At the r2SCAN level, Y₃Co₄Si₄ [I4̄3m, no. 217] shows a magnetic moment per atom of 0.00 μB per atom.
At the r2SCAN level, Sc₆Co₂Al [Immm, no. 71] shows a magnetic moment per atom of 0.00 μB per atom.
At the r²SCAN+U level, NaPb₂NpBr₈ [P2/m, no. 10] shows a magnetic moment per atom of 0.33 μB per atom.
According to r2SCAN, La₂AuSi₂ [C2/m, no. 12] has a magnetic moment per atom of 0.00 μB per atom.
According to r2SCAN, Mn4PdS8 [C2/m] has a magnetic moment per atom of 0.00 μB per atom.
At the r2SCAN level, Sc₆AuSb₂ [P6̄2m, no. 189] shows a magnetic moment per atom of 0.60 μB per atom.
According to r2SCAN, TiVFeRu [P4mm, no. 99] has a magnetic moment per atom of 0.20 μB per atom.
At the r²SCAN+rVV10 level, K2TlCeSe4 [P2/m] shows a magnetic moment per atom of 0.09 μB per atom.
At the r²SCAN+U level, Ba₃Fe₂HfO₈ [P3̄m1, no. 164] shows a magnetic moment per atom of 0.00 μB per atom.
According to r2SCAN, Ti₅VS₁₀ [P1̄, no. 2] has a magnetic moment per atom of 0.00 μB per atom.
At the r2SCAN level, EuVO₂(SeO₃)₂ [P1̄, no. 2] shows a magnetic moment per atom of 0.50 μB per atom.
According to r²SCAN+U+rVV10, NaMnPuBr₆ [P3̄1c, no. 163] has a magnetic moment per atom of 0.00 μB per atom.
According to r²SCAN+U, NiAuF₆ [R3̄, no. 148] has a magnetic moment per atom of 0.12 μB per atom.
According to r²SCAN+rVV10, CsBeVSe₃ [Cmcm, no. 63] has a magnetic moment per atom of 0.00 μB per atom.
According to r2SCAN, EuNi9Si2 [I41/amd] has a magnetic moment per atom of 0.49 μB per atom.
At the r2SCAN level, Cs₃AgPd₂F₉ [P3̄m1, no. 164] shows a magnetic moment per atom of 0.00 μB per atom.
According to r²SCAN+U+rVV10, CsUVBr₆ [P312, no. 149] has a magnetic moment per atom of 0.67 μB per atom.
According to r2SCAN, FrV₂S₄ [Pnnm, no. 58] has a magnetic moment per atom of 0.00 μB per atom.
At the r2SCAN level, Sr₂Ir₃PtSn₄ [P4̄m2, no. 115] shows a magnetic moment per atom of 0.00 μB per atom.
According to r2SCAN, Y₃Rh [Pnma, no. 62] has a magnetic moment per atom of 0.13 μB per atom.
According to r²SCAN+rVV10, AuNb₄P₂S₂₀ [C2/c, no. 15] has a magnetic moment per atom of 0.04 μB per atom.
At the r2SCAN level, YSc₅ [Cm, no. 8] shows a magnetic moment per atom of 0.68 μB per atom.
At the r2SCAN level, Zr₆Fe₂Al [Immm, no. 71] shows a magnetic moment per atom of 0.00 μB per atom.
At the r2SCAN level, Ce₄ThN₅ [I4/m, no. 87] shows a magnetic moment per atom of 0.31 μB per atom.
At the r²SCAN+U level, CoFeF₄ [P2₁/c, no. 14] shows a magnetic moment per atom of 0.00 μB per atom.
At the r2SCAN level, Y₂Ni₃Ga₅ [Ibam, no. 72] shows a magnetic moment per atom of 0.00 μB per atom.
According to r²SCAN+U, CuCr₂O₅ [C2/c, no. 15] has a magnetic moment per atom of 0.38 μB per atom.
At the r²SCAN+rVV10 level, BaCe2Si2S8 [Cc] shows a magnetic moment per atom of 0.15 μB per atom.
According to r2SCAN, La₃Ni₂ [C2/m, no. 12] has a magnetic moment per atom of 0.07 μB per atom.
According to r2SCAN, Ag₃(AsF₆)F₆ [P1̄, no. 2] has a magnetic moment per atom of 0.00 μB per atom.
According to r²SCAN+U, TiVO₃ [P1, no. 1] has a magnetic moment per atom of 0.00 μB per atom.
At the r2SCAN level, Co3InSn5 [C2/m] shows a magnetic moment per atom of 0.23 μB per atom.